Calculated properties

r2SCAN predicts that a single interstitial Ni atom in a-AlN (charge: +1, configurational average over supercells) (remark: a learned potential made the glass) has a Bader charge of nickel (Ni) at the saddle point of the diffusion hop of 0.25 e, a total magnetic moment at the transition state of migration of 1 μ_B, a NN distance of Ni (migration transition state, TS) of 1.90 Å and a deformation energy of the glass at the diffusion transition state of 2.72 eV.